formula	system	functional	remark	mean Nb polar displacement along the a axis [Å]	polar displacement parallel to b averaged over niobium sites [Å]	c component of the average Nb polar displacement [Å]
perovskite-structured KNbO3	(111) film at -2% biaxial strain, space group R3m, pseudocubic axes a ≤ b ≤ c	PBEsol	not checked against measurements	0.093	0.093	0.093